DFT results

Task: estimate the HISS result for Ir8Cu2Al5Ga in Amm2 (remark: doubtful: it includes the strain energy of another functional's geometry).
Answer: energy relative to the composition-weighted average of Ir₄CuGa₃ and Ir₄CuAl₃ in their I4/mmm forms 3.168 meV atom⁻¹